First-principles data

an YAg(100) [Pm-3m] contact to In<sub>2</sub>S<sub>3</sub>(001) [I4<sub>1</sub>/amd] was studied in r²SCAN+rVV10 with HSE06 band edges (remark: this method failed a lab check: a barrier's change between two metals on one substrate), where its Φ<sub>Bn</sub> equals -0.17 eV and its Φ<sub>Bp</sub> equals 2.10 eV.
Si→In substitution at the NiSi<sub>2</sub>/Si(111) interface (type A) (1.95×10¹⁴/cm²) was studied in r²SCAN (remark: an idealized interface; this method failed its lab check), where its dopant energy on the Si sublattice deep inside NiSi<sub>2</sub>, relative to the primary interface site equals 0.07 eV.
Within r²SCAN+rVV10 with HSE06 band edges, a ZrMo<sub>2</sub>(111) [Fd-3m] contact to PbO(100) [Pbcm] (remark: this method failed a lab check: a barrier's change between two metals on one substrate) is found to have a Φ<sub>Bn</sub> of 0.51 eV and a Φ<sub>Bp</sub> of 2.39 eV.
a dilute alloy of Ge in Au was studied in r²SCAN, where its change in stacking fault energy per unit solute concentration equals -3.837 mJ/m² per at.%, its stacking fault energy (SFE) of the pure host equals 32.428 mJ/m² and its misfit volume ΔV equals 0.752 Å^3.
a NiAs/GaAs(001) stack was studied in r²SCAN, where its interfacial energy equals 0.97 J m-2.
Within r²SCAN+rVV10, the Pt<sub>2</sub>B(10-10) [P6<sub>3</sub>/mmc]/PbTiO<sub>3</sub>(100) [Pm-3m] interface is found to have a smallest cross-interface atomic separation of 1.31 Å and an interfacial dipole of 1.89 eV.
a Ti/Ge(001) stack was studied in r²SCAN, where its interfacial energy equals -1.01 J m-2.
P-4m2 InGaSb2(100) [zincblende (110)] on P213 RuSi(100) was studied in r²SCAN+rVV10, where its work of separation per unit area equals 1.72 J m-2, its smallest cross-interface atomic separation equals 2.40 Å and its interfacial dipole equals -0.40 eV.
P6/mmm YSi2(11-20) on P-3m1 CaZn2As2(0001) was studied in r²SCAN+rVV10 (remark: this method failed a lab check: work of separation), where its work of separation per unit area equals 1.33 J m-2.
Within HSE06, the lithium interstitial defect at the interface formed by Si<sub>0.5</sub>Ge<sub>0.5</sub> on the (111) face of silicon (1.95×10¹⁴/cm²) (remark: the alloy is an ordered stand-in) is found to have a ΔE (main interface site → interstitial site in Si interior) of 0.03 eV, an interstitial site energy at the interface, referenced to the main interface site of 0.00 eV and an E<sub>rel</sub> of an interstitial in the Si<sub>0.5</sub>Ge<sub>0.5</sub> interior vs. the main interface site of -0.01 eV.
amorphous HfSiO<sub>4</sub> with a Zr metal gate was studied in r²SCAN with HSE06 band edges (remark: a learned potential made the glass; doubtful), where its Φ<sub>Bp</sub> equals 4.783 eV.
Within r²SCAN+rVV10 with HSE06 band edges, 1L SnO in contact with Mo(110) (remark: this method failed a lab check: a barrier's change between two contacts, against spectra) is found to have a Φ<sub>Bn</sub> of 1.776 eV and a Φ<sub>Bp</sub> of 2.213 eV.
a Lu<sub>5</sub>Si<sub>3</sub>/AlN(000-1) stack was studied in r²SCAN with HSE06 band edges (remark: this method failed its lab check), where its Φ<sub>Bn</sub> equals 2.26 eV and its Φ<sub>Bp</sub> equals 3.35 eV.
Within dielectric-dependent PBE0, amorphous Zn0.6Sc0.4O1.2 on GaN (remark: a learned potential made the glass) is found to have a calculated electronic band gap of the insulating layer of 4.380 eV.
the IrO<sub>2</sub>(110) [P4<sub>2</sub>/mnm]/Ge(100) [Fd-3m] interface was studied in r²SCAN+rVV10 (remark: this method failed a lab check: work of separation), where its work of separation per unit area equals 2.38 J m-2.
Within HSE06 + spin-orbit coupling, an In<sub>x</sub>Ga<sub>1−x</sub>P (x = 0.6875)/InAs heterostructure grown on InP(001) is found to have a conduction band lineup (InAs measured from In<sub>0.6875</sub>Ga<sub>0.3125</sub>P) of -0.552 eV, a valence band lineup (In<sub>0.6875</sub>Ga<sub>0.3125</sub>P measured from InAs) of -0.459 eV, a calculated E<sub>g</sub>(In<sub>0.6875</sub>Ga<sub>0.3125</sub>P) of 1.329 eV and a calculated E<sub>g</sub>(InAs) of 0.319 eV.
P-3m1 MgO2H2(0001) on P-3m1 SnS2(0001) was studied in r²SCAN+rVV10, where its work of separation per unit area equals 0.23 J m-2, its smallest cross-interface atomic separation equals 2.38 Å and its interfacial dipole equals -0.59 eV.
Rh(001) on WO3(010) (monoclinic tungsten trioxide structure) was studied in r²SCAN+rVV10, where its interlayer distance at the interface equals 1.55 Å.
Within r²SCAN with hybrid band edges, a 4H-SiC channel with an amorphous Sr<sub>0.9</sub>Ta<sub>0.1</sub>O<sub>1.15</sub> dielectric (remark: a learned potential made the glass) is found to have a valence band offset (VBO, barrier for holes) of 1.684 eV.
Within r²SCAN+rVV10, the ScPdSb(110) [F-43m]/GaN(110) [F-43m] interface is found to have a work of separation per unit area of 1.70 J m-2, a smallest cross-interface atomic separation of 2.07 Å and an interfacial dipole of -0.46 eV.
Within r²SCAN+rVV10, the TaSi<sub>2</sub>(10-10) [P6<sub>4</sub>22]/As(0001) [R-3m] interface is found to have a work of separation per unit area of 1.52 J m-2, a smallest cross-interface atomic separation of 2.42 Å and a Φ(TaSi<sub>2</sub>) − Φ(As) of -0.61 eV.
the MgSiAs<sub>2</sub>(110) [I-42d]/AgGaSe<sub>2</sub>(110) [I-42d] heterojunction, coincidence cell 2 was studied in r²SCAN+rVV10 with HSE06 band edges (remark: this method missed its lab check), where its valence band lineup (MgSiAs<sub>2</sub> measured from AgGaSe<sub>2</sub>) equals 0.20 eV and its conduction band lineup (MgSiAs<sub>2</sub> measured from AgGaSe<sub>2</sub>) equals 0.57 eV.
TaB on ZnO(000-1) was studied in r²SCAN, where its interfacial energy equals -0.65 J m-2.
the InP(110) [F-43m]/AlGaAs<sub>2</sub>(100) [P-4m2] [zincblende (110)] heterojunction, coincidence cell 3 was studied in r²SCAN+rVV10 (remark: this method missed its lab check), where its valence band lineup (InP measured from AlGaAs<sub>2</sub>) equals -0.10 eV and its conduction band lineup (InP measured from AlGaAs<sub>2</sub>) equals -0.42 eV.
the ZnGeP<sub>2</sub>(110) [I-42d]/ZnGeAs<sub>2</sub>(110) [I-42d] heterojunction was studied in r²SCAN+rVV10 with HSE06 band edges (remark: not checked against measurements), where its valence band lineup (ZnGeP<sub>2</sub> measured from ZnGeAs<sub>2</sub>) equals -0.51 eV and its conduction band lineup (ZnGeP<sub>2</sub> measured from ZnGeAs<sub>2</sub>) equals 0.33 eV.
the Au(001)–Si-terminated X1 oxyorthosilicate-structured La<sub>2</sub>SiO<sub>5</sub>(010) interface was studied in r²SCAN+rVV10 (remark: this method failed a lab check: a work of adhesion's change between two substrates), where its interface separation energy equals 0.71 J m-2, its adhesion energy W<sub>ad</sub> (capped at twice the metal's surface energy) equals 0.71 J m-2 and its equilibrium wetting angle θ<sub>eq</sub> equals 119 deg.
Within r²SCAN+rVV10 with HSE06 band edges, monolayer WSSe (Se side down) on Ag(110) (remark: this method failed a lab check: a barrier's change between two contacts, against spectra) is found to have a Φ<sub>Bn</sub> of 0.612 eV and a Φ<sub>Bp</sub> of 1.318 eV.
Within r²SCAN+rVV10, the Ta(110) [Im-3m]/SrCuAs(11-20) [P6<sub>3</sub>/mmc] interface (remark: this method failed a lab check: work of separation) is found to have a work of separation per unit area of 2.50 J m-2.
the Cu<sub>2</sub>GeTe<sub>3</sub>(010) [Imm2]/Sb<sub>2</sub>Se<sub>3</sub>(100) [Pnma] interface was studied in r²SCAN+rVV10 (remark: this method failed a lab check: work of separation), where its work of separation per unit area equals 0.22 J m-2.
Within HSE06 + spin-orbit coupling, an AlAs<sub>1−x</sub>Sb<sub>x</sub> (x = 0.5625)/Al<sub>0.1875</sub>Ga<sub>0.8125</sub>As<sub>0.5625</sub>Sb<sub>0.4375</sub> heterostructure grown on AlAs<sub>0.4375</sub>Sb<sub>0.5625</sub>(001) is found to have a conduction band lineup (Al<sub>0.1875</sub>Ga<sub>0.8125</sub>As<sub>0.5625</sub>Sb<sub>0.4375</sub> measured from AlAs<sub>0.4375</sub>Sb<sub>0.5625</sub>) of -0.339 eV, a valence band lineup (AlAs<sub>0.4375</sub>Sb<sub>0.5625</sub> measured from Al<sub>0.1875</sub>Ga<sub>0.8125</sub>As<sub>0.5625</sub>Sb<sub>0.4375</sub>) of -0.364 eV, a calculated E<sub>g</sub>(AlAs<sub>0.4375</sub>Sb<sub>0.5625</sub>) of 1.515 eV and a calculated E<sub>g</sub>(Al<sub>0.1875</sub>Ga<sub>0.8125</sub>As<sub>0.5625</sub>Sb<sub>0.4375</sub>) of 0.813 eV.
Fd-3m MgCu2(111) on R-3m Ba3V2O8(0001) was studied in r²SCAN+rVV10 (remark: this method failed a lab check: work of separation), where its work of separation per unit area equals 1.13 J m-2.
Within r²SCAN+rVV10, the Cu<sub>2</sub>SnTe<sub>3</sub>(010) [Imm2]/PtS(100) [P4<sub>2</sub>/mmc] interface is found to have a smallest cross-interface atomic separation of 2.26 Å and an interfacial dipole of -0.87 eV.